[HSE12s] Sr2CaAg2Al7 (space group C2/m): density of states within about 0.4 eV of the Fermi energy = 0.349 states/eV per atom
[SevenNet-0 (machine-learned potential)] SrNiCuSi (space group R3m): lowest ω_opt(Γ) (< 0 if imaginary) = 69.88 1/cm
[GGA-PBEsol] Rb2VF2Cl4 (space group C2/m), (110) surface, 5.6 Å film: ionization energy = 5.5 eV
[HSE06] Y₄N₃ (space group R3̄m), (112̄0) face, 3.5 Å film: density of states within about 0.2 eV of the Fermi energy = 0.478 states/eV per atom
[r²SCAN+SOC] HfZrAg (space group I4mm), (110) face, 4.5 Å film: density of states within about 0.2 eV of the Fermi energy = 1.424 states/eV per atom
[r²SCAN] CaGeO3 wollastonite (space group P-1): enthalpy of formation = -2.5 eV/atom [measured: formation enthalpy = -1285.3 kJ/mol (triclinic, 298 K)]
[HSE12] BaFeCoP₂ (space group I4̄m2), neutral Fe-on-Co antisite defect (Fe_{Co}), 25-atom cell: density of states within about 0.4 eV of the Fermi energy = 0.210 states/eV per atom
[HSE06] Ba4Si5Ge3 (space group R3): ΔE_mix vs. P4332 BaSi₂ and P4332 BaGe₂ = 7.93 meV per atom